Calculated properties

* zircon (ZrSiO4), Al_Si-v_O, in its lowest form at each charge: HSE06 hybrid DFT (remark: the supercell may bias an open shell's anisotropy; it may have changed its form; not checked against measurements) change in formation energy at +2% biaxial strain in the (001) plane (charge +2, Fermi level at the valence band top) -284 meV